DFT results

1. Ca2Ir3As4 (space group P4mm): TM (remark: doubtful) density of states within about 0.2 eV of the Fermi level 0.402 states/eV per atom
2. Li2RaPbSe4 (space group I-42m): PBEsol formation energy -1.02 eV/atom
3. NaSbTe2 (space group C2/c): MACE-MPA-0 (machine-learned potential) bulk modulus 15 GPa
4. ScAgHfS4 (space group Imma): PET-MAD-S 1.6 (machine-learned potential) (remark: without LO-TO splitting) highest zone-center phonon 361 cm-1